SevenNet-0 (machine-learned potential) run on Hf4IrAu [P4/mmm] finished: shear modulus (Hill average) = 20.07 GPa, Young's modulus (Hill average) = 57.37 GPa, elastic constant C11 = 163.6 GPa, elastic constant C12 = 131.8 GPa, elastic constant C13 = 121.5 GPa, elastic constant C33 = 145.6 GPa